W4S3Se5 (#156), P3m1 order with 15% unlike pairs; GFN1-xTB (tight binding); energy relative to the P3m1 order with 30% unlike pairs 8.153 meV/atom